Computed values

Within DFT (r2SCAN), the (103) surface of Mn2FeAl3 in P4/mmm, #123 is found to have a DFT-r2SCAN adsorption energy of atomic oxygen of -1.28 eV, a DFT-r2SCAN adsorption energy of atomic carbon of 2.70 eV and a difference in adsorption energies (C minus O) at the r²SCAN level of 3.98 eV.
The (112) surface of Co5Pt2 in C2/m was studied in DFT (r2SCAN), where its DFT-r2SCAN adsorption energy of atomic oxygen equals -0.251 eV.
CaYIn in P6_3/mmc, #194 was studied in DFT (r2SCAN) (remark: −2.76 eV on another face), where its DFT-r2SCAN adsorption energy of atomic oxygen equals -3.567 eV.
Within DFT (r2SCAN), the (301) surface of Rh5Pt4 in I4/mmm is found to have a DFT-r2SCAN adsorption energy of atomic oxygen of 0.17 eV, a r2SCAN-calculated adsorption energy E_ads for CO of -2.23 eV and an atomic oxygen adsorption energy minus CO adsorption energy from the r²SCAN meta-GGA of 2.41 eV.
The (01-15) surface of Fe5Ge2 in R-3m, #166 (slab: large) was studied in DFT (r2SCAN), where its DFT-r2SCAN adsorption energy of atomic oxygen equals 0.069 eV.
FeB-type YNi in Pnma, #62 was studied in DFT (r2SCAN) (remark: −3.66 eV and −2.50 eV on other faces), where its DFT-r2SCAN adsorption energy of atomic oxygen equals -2.589 eV.
The (001) surface of YAuTe2 in P-42_1m, #113 (slab: large) was studied in DFT (r2SCAN), where its DFT-r2SCAN adsorption energy of atomic oxygen equals 0.682 eV.
The (100) surface of potassium hexaboride in Pm-3m, #221 was studied in DFT (r2SCAN), where its DFT-r2SCAN adsorption energy of atomic oxygen equals -1.796 eV.
The (107) surface of La3Cu4Sb4 in Immm (slab: large) was studied in DFT (r2SCAN), where its DFT-r2SCAN adsorption energy of atomic oxygen equals -1.919 eV.
Within DFT (r2SCAN), the (10-11) surface of Y3Pd2 in R-3, #148 is found to have a DFT-r2SCAN adsorption energy of atomic oxygen of -3.84 eV, a r2SCAN-calculated adsorption energy E_ads for CO of -3.24 eV and an atomic oxygen adsorption energy minus CO adsorption energy from the r²SCAN meta-GGA of -0.60 eV.
The (11-21) surface of YNiIn in P-62m, #189 was studied in DFT (r2SCAN), where its DFT-r2SCAN adsorption energy of atomic oxygen equals -2.213 eV.
The (101) surface of L10 CoPt in P4/mmm was studied in DFT (r2SCAN), where its DFT-r2SCAN adsorption energy of atomic oxygen equals 0.108 eV.
The (0001) surface of CaCu5-type ThFe5 (slab: large) was studied in DFT (r2SCAN), where its DFT-r2SCAN adsorption energy of atomic oxygen equals -1.857 eV.
Within DFT (r2SCAN), the (110) surface of NbMnCo2 in Fm-3m, #225 (slab: large) is found to have a DFT-r2SCAN adsorption energy of atomic oxygen of -1.963 eV.
Within DFT (r2SCAN), the (131) surface of TiGeSi in Cmcm, #63 (slab: large) is found to have a DFT-r2SCAN adsorption energy of atomic oxygen of -1.23 eV.
Within DFT (r2SCAN), the (010) surface of MAB phase manganese aluminum boride in Cmmm, #65 is found to have a DFT-r2SCAN adsorption energy of atomic oxygen of -1.619 eV.
Within DFT (r2SCAN), the (0001) surface of Mn3Fe2Si3 in P6_3/mcm, #193 is found to have a DFT-r2SCAN adsorption energy of atomic oxygen of -0.802 eV.
Within DFT (r2SCAN), the (10-10) surface of SmFe4Co in P-6m2 is found to have a DFT-r2SCAN adsorption energy of atomic oxygen of -2.706 eV.
Within DFT (r2SCAN), the (101) surface of Tc3NiP4 in Pm, #6 is found to have a DFT-r2SCAN adsorption energy of atomic oxygen of -0.17 eV, a DFT-r2SCAN adsorption energy of atomic nitrogen of 0.06 eV and a difference in adsorption energies (N minus O) at the r²SCAN level of 0.23 eV.
Within DFT (r2SCAN), the (110) surface of triiron aluminide in Fm-3m, #225 is found to have a DFT-r2SCAN adsorption energy of atomic oxygen of -1.18 eV, a DFT-r2SCAN adsorption energy of atomic nitrogen of -1.03 eV and a difference in adsorption energies (N minus O) at the r²SCAN level of 0.146 eV.
The (131) surface of Ti2ZnAl3 in Cmmm was studied in DFT (r2SCAN), where its DFT-r2SCAN adsorption energy of atomic oxygen equals -2.751 eV.
Within DFT (r2SCAN), the (111) surface of In2Ir2O7 in Fd-3m, #227 is found to have a DFT-r2SCAN adsorption energy of atomic oxygen of 1.134 eV, a r2SCAN-calculated adsorption energy E_ads for OOH of 2.82 eV and an atomic oxygen adsorption energy minus OOH adsorption energy from the r²SCAN meta-GGA of -1.68 eV.
Within DFT (r2SCAN), the (001) surface of HfAg in P4/nmm, #129 is found to have a DFT-r2SCAN adsorption energy of atomic oxygen of -1.03 eV, a r2SCAN-calculated adsorption energy E_ads for OH of -0.96 eV and an atomic oxygen adsorption energy minus OH adsorption energy from the r²SCAN meta-GGA of -0.07 eV.
The (102) surface of permingeatite (Cu3SbSe4) was studied in DFT (r2SCAN), where its DFT-r2SCAN adsorption energy of atomic oxygen equals 2.02 eV, its r2SCAN-calculated adsorption energy E_ads for OH equals 0.50 eV and its atomic oxygen adsorption energy minus OH adsorption energy from the r²SCAN meta-GGA equals 1.53 eV.
Within DFT (r2SCAN), the (301) surface of FeCo8 in I4/mmm, #139 is found to have a DFT-r2SCAN adsorption energy of atomic oxygen of -0.564 eV.
Within DFT (r2SCAN), the (100) surface of NiGeP in P2_1/c, #14 is found to have a DFT-r2SCAN adsorption energy of atomic oxygen of 0.46 eV, a DFT-r2SCAN adsorption energy of atomic carbon of 3.90 eV and a difference in adsorption energies (C minus O) at the r²SCAN level of 3.438 eV.
Within DFT (r2SCAN), the (311) surface of Fe2TiGa in Fm-3m, #225 is found to have a DFT-r2SCAN adsorption energy of atomic oxygen of -2.10 eV, a DFT-r2SCAN adsorption energy of atomic nitrogen of -1.87 eV and a difference in adsorption energies (N minus O) at the r²SCAN level of 0.232 eV.
Within DFT (r2SCAN), the (110) surface of TaGe in P2_13, #198 is found to have a DFT-r2SCAN adsorption energy of atomic oxygen of -1.99 eV.
The (110) surface of A-site-ordered perovskite HoCu3Fe4O12 in Im-3, #204 was studied in DFT (r2SCAN), where its DFT-r2SCAN adsorption energy of atomic oxygen equals 2.721 eV, its r2SCAN-calculated adsorption energy E_ads for OOH equals 3.27 eV and its atomic oxygen adsorption energy minus OOH adsorption energy from the r²SCAN meta-GGA equals -0.55 eV.
The (11-1) surface of Dy2Ir2Be in C2/c, #15 was studied in DFT (r2SCAN), where its DFT-r2SCAN adsorption energy of atomic oxygen equals -2.45 eV, its DFT-r2SCAN adsorption energy of atomic carbon equals 2.00 eV and its difference in adsorption energies (C minus O) at the r²SCAN level equals 4.459 eV.
Within DFT (r2SCAN), the (100) surface of V6AuAl in Pm-3 (slab: large) is found to have a DFT-r2SCAN adsorption energy of atomic oxygen of -3.047 eV.
Within DFT (r2SCAN), the (301) surface of Ni8Al in I4/mmm (slab: large) is found to have a DFT-r2SCAN adsorption energy of atomic oxygen of -0.382 eV.